Within transition-state theory on r2SCAN+rVV10 (no better than guessing on published processes), the initial uptake of MoO2Cl2 after the inhibitor butyltrihydroxysilane (100 Pa; a full layer wherever it stays) on pristine TiN(100) against an amorphous Al<sub>2</sub>O<sub>3</sub> surface carrying 7.2 OH groups per nm² (precursor pressure at the surface 10 Pa) (remark: this method missed its lab check on sticking probabilities; first steps on ideal surfaces, not a film's selectivity; one patch of a glass that a learned potential made; the limits are for a further step that takes 1 s or no time; the slab has a lower form; this approach missed its lab check on selectivity; uptake on Al2O3 may be too high; uptake on TiN(100) is rough) is found to have a lower bound on log₁₀(r_TiN(100)/r_Al<sub>2</sub>O<sub>3</sub>) at 250 °C of -31.2, a lower bound on log₁₀(r_TiN(100)/r_Al<sub>2</sub>O<sub>3</sub>) at 400 °C of -27.6, a log10(r_TiN(100)/r_Al<sub>2</sub>O<sub>3</sub>) upper bound (250 °C) of -19.9 and a log10(r_TiN(100)/r_Al<sub>2</sub>O<sub>3</sub>) upper bound (400 °C) of -15.9.